Crystal; Case; Functional; Remark; Initial-state Bader charge of O (no core hole) [e]; O Bader charge (core-hole state, incl. hole charge) [e]
α-cristobalite SiO2(101) surface with 4.9 single silanol groups per nm²; "surface O atom (bonded to Si, and to Zn of the adsorbate; 0.2 Å below the adsorbate-free surface's top heavy atom) beside the adsorbed product of the step Zn-O-H* + Hf(NMe2)4 → Zn-O-Hf(NMe2)3* + HNMe2 (earlier: ZnMe2 binds at O-H and loses Me as CH4, then H2O replaces the grafted group's Me with OH, releasing CH4), surface coverage 0.61 nm⁻²"; r2SCAN on r2SCAN+rVV10 geometries; the product may have lower forms; -1.48; -0.83